Simulation summary

DFT (PBEsol) gives the band of the Si-O stretch of O bonded to Hf and Si (mixed with the Hf-O stretch of O bonded to Hf and Si; one mode per cell) at the reacting site before the step O-H* + O-HfI3* → (O)2HfI2* + HI (earlier: HfI4 binds at O-H and loses I as HI) on amorphous SiO2 with 4.1 OH per nm² (1.5 nm² cell) (remark: not checked against measurements; one small patch, and a learned potential made the glass; rough, from few k-points) an in-plane infrared intensity I_x + I_y per cell of 600 km/mol.
r2SCAN+rVV10 gives the band of the antisymmetric Ge-H stretch of GeH3 bonded to Si (4 modes per cell) at the reacting site after the step Ge2H6(g) → GeH3* + GeH3* (at an adatom and the nearest rest atom (bare Si and bare Si)) on clean Si(111)-2×2 with adatoms (1.5 nm² cell) (remark: not checked against measurements; the product may have lower forms) an infrared band strength per cell for out-of-plane polarisation of 0.7 km/mol.